TiSi3O8 in Immm; MACE-MPA-0+D3(BJ) (machine-learned potential); formation energy: -2.94 eV per atom
MnP-type NiGe; DFT-PBEsol (remark: doubtful: it includes the strain energy of another functional's geometry); formation energy: -0.37 eV per atom
Mo3NbSe5Te3 in P3m1; DFT-r2SCAN (remark: doubtful: it includes the strain energy of another functional's geometry); formation energy: -0.61 eV per atom
Ge2Sb4SeTe7 in Cm; r2SCAN+rVV10; formation energy: -0.12 eV per atom